DFT results

| crystal | symmetry | system | method | result |
|---|---|---|---|---|
| orthorhombic Ta2NbSi6 | C222, No. 21 | - | PW91 | DOS near EF (about ±0.2 eV) 0.369 states/eV per atom |
| monoclinic PtPdTe2S2 | Pm, No. 6 | (001) biaxial strain, ε = -1.6% | rev-vdW-DF2 | DOS near EF (about ±0.2 eV) 0.358 states/eV per atom; strain energy 3.888 meV atom⁻¹; mean in-plane normal stress in the tension-positive convention -1.909 GPa |
| monoclinic Pt2PdNiGe4 | Pm, No. 6 | - | PBEsol | DOS near EF (about ±0.2 eV) 0.307 states/eV per atom |
| PdTa2S5Se | - | sheet, +3% uniaxial strain along a shortest lattice vector, other dimensions held | PW91 | DOS near EF (about ±0.2 eV) 0.146 states/eV per atom |
| simple cubic elemental bismuth | - | - | LDA | DOS near EF (about ±0.2 eV) 0.531 states/eV per atom |
| cubic NaSr2OsS6 | Fm-3m, No. 225 | - | PBEsol | DOS near EF (about ±0.2 eV) 0.882 states/eV per atom |
| Mo | P63/mmc | - | revTPSS | DOS near EF (about ±0.2 eV) 1.284 states/eV per atom; Fermi-surface average of vF 5.200 10⁵ m/s; energy relative to bcc 460.8 meV atom⁻¹ |
| cubic tungsten(IV) oxide | Fm-3m, No. 225 | - | PBE+D3(BJ) | DOS near EF (about ±0.2 eV) 1.516 states/eV per atom; Fermi-surface average of vF 2.025 10⁵ m/s; G_VRH 47.08 GPa; Hill Young's modulus EH 134.4 GPa; relative energy E_rel (reference: P63/mmc structure) 496.3 meV atom⁻¹ |
| tetragonal Pb2BiTaO6 | P4/mmm, No. 123 | under 3 GPa pressure | PBE | DOS near EF (about ±0.2 eV) 0.189 states/eV per atom |
| orthorhombic TiTaGe2 | Pmm2, No. 25 | (001) biaxial strain, ε = +2.4% | r2SCAN | DOS near EF (about ±0.2 eV) 0.436 states/eV per atom; Fermi-surface average of vF 6.465 10⁵ m/s |
| rhombohedral ZnAl | R-3m, No. 166 | (0001) biaxial strain, ε = +2% | LDA | DOS near EF (about ±0.2 eV) 0.295 states/eV per atom; Fermi-surface average of vF 14.40 10⁵ m/s |
| orthorhombic WTi3Si2Ge2 | Pmm2, No. 25 | - | r2SCAN | DOS near EF (about ±0.2 eV) 0.445 states/eV per atom |